Simulation summary

vdW-DF3-opt2 predicts that CaScSb (I4/mmm) has a density of states within about 0.4 eV of the Fermi level of 1.020 states/eV per atom.
hybrid DFT (HSE06) predicts that a neutral Ge-on-Cr antisite defect (Ge_Cr) in orthorhombic CrNiGe (Cmcm) (24-atom supercell) has a density of states within about 0.4 eV of the Fermi level of 0.288 states/eV per atom, a spin polarisation near the Fermi level of 4.43 %, a net spin moment of the cell of 2.688 μB and a largest spin moment on one atom of 3.373 μB.
DFT (PBEsol) gives a neutral Sr vacancy (V_Sr) in tetragonal Sr₂RuGaN (P4/mmm) (30-atom supercell) a density of states within about 0.4 eV of the Fermi level of 0.482 states/eV per atom.
hybrid DFT (HSE06) predicts that monoclinic La₂Pt₃Zn₂ (P2₁/m) has a density of states within about 0.4 eV of the Fermi level of 0.431 states/eV per atom.
DFT (r2SCAN) gives a substitutional As impurity at the Sb site (As_Sb) (site 1 of 4) in orthorhombic In₃Ga₂PSb₄ (Imm2) (substituted fraction x = 1/12) a density of states within about 0.4 eV of the Fermi level of 0.043 states/eV per atom.
r2SCAN+SOC predicts that Ba substituting for La in LaIrAl6 (P4/mmm) (1 in 4) has a density of states within about 0.4 eV of the Fermi level of 0.322 states/eV per atom.
DFT (r2SCAN) gives orthorhombic Sr₄IrRuO₈ (Cmmm) a density of states within about 0.4 eV of the Fermi level of 0.212 states/eV per atom and a spin polarisation near the Fermi level of -56.19 %.
hybrid DFT (HSE06) predicts that Mo4As3P (Pm) (remark: doubtful: the average over energy may be far from the value at the Fermi level itself, and can even change the other way) has a density of states within about 0.4 eV of the Fermi level of 0.431 states/eV per atom.
DFT (PBEsol) predicts that tetragonal Ti₁₂ZnGa₃ (P4/mmm) has a density of states within about 0.4 eV of the Fermi level of 1.103 states/eV per atom.
r2SCAN+rVV10 predicts that Fe3Co3Ni2 (R-3m) has a density of states within about 0.4 eV of the Fermi level of 0.884 states/eV per atom, a spin polarisation near the Fermi level of -70.06 % and a largest spin moment on one atom of 2.911 μB.
DFT (LDA) predicts that a neutral Au vacancy (V_Au) (12-fold site) in tetragonal CaAu₆Ge₂ (P4/mmm) (36-atom supercell) has a density of states within about 0.4 eV of the Fermi level of 0.304 states/eV per atom.
HSE12 predicts that a substitutional Fe impurity at the Pd site (Fe_Pd) in tetragonal PdNiGa (P4/nmm) (substituted fraction x = 1/8) has a density of states within about 0.4 eV of the Fermi level of 0.238 states/eV per atom, a spin polarisation near the Fermi level of -21.98 %, a net spin moment of the cell of 6.075 μB and a largest spin moment on one atom of 3.549 μB.
DFT (PBEsol) gives W3Sn (Pm-3n) a density of states within about 0.4 eV of the Fermi level of 0.509 states/eV per atom.
DFT (PBEsol) gives Zr substituting for Ti in Heusler TiCo2Al (Fm-3m) (1 in 8) a density of states within about 0.4 eV of the Fermi level of 0.581 states/eV per atom, a spin polarisation near the Fermi level of 37.28 %, a net spin moment of the cell of 7.713 μB and a largest spin moment on one atom of 0.577 μB.
DFT (LDA) predicts that monoclinic MgNiSi₃ (C2/m) has a density of states within about 0.4 eV of the Fermi level of 0.254 states/eV per atom.
DFT (r2SCAN) gives monoclinic SrCa₂LaIr (P2/m) a density of states within about 0.4 eV of the Fermi level of 0.698 states/eV per atom.
hybrid DFT (HSE06) predicts that a neutral N vacancy (site 1 of 3) in Hf6CN5 (P2/m) (24-atom cell) has a density of states within about 0.4 eV of the Fermi level of 0.245 states/eV per atom.
DFT (LDA) gives monoclinic Cu₂AgZn₄ (C2/m) a density of states within about 0.4 eV of the Fermi level of 0.244 states/eV per atom.
SG4 predicts that monoclinic Pd₂NiSi₄ (C2/m) has a density of states within about 0.4 eV of the Fermi level of 0.364 states/eV per atom.
MS1 predicts that a substitutional Si impurity at the Ge site (Si_Ge) (4-fold site) in tetragonal Ca₂Pd₄SnGe₃ (P4̄m2) (substituted fraction x = 1/12) has a density of states within about 0.4 eV of the Fermi level of 0.468 states/eV per atom.
HSEsol gives a neutral Ta-on-Hf antisite in HfTa2Nb2 (R-3m) (35-atom cell) a density of states within about 0.4 eV of the Fermi level of 1.094 states/eV per atom.
DFT (r2SCAN) predicts that Ta substituting for Ti (14-fold site) in Ti6Ga2C (P-62m) (1 in 18) has a density of states within about 0.4 eV of the Fermi level of 0.712 states/eV per atom.
DFT (r2SCAN) gives a neutral H interstitial in ZrRh5P (P4/mmm) (28-atom cell) a density of states within about 0.4 eV of the Fermi level of 0.624 states/eV per atom.
DFT (PBEsol) gives a substitutional Ta impurity at the Ti site (Ta_Ti) in monoclinic ordered Hf₀.₆Ti₀.₄C (C2/m) (substituted fraction x = 1/6) a density of states within about 0.4 eV of the Fermi level of 0.168 states/eV per atom.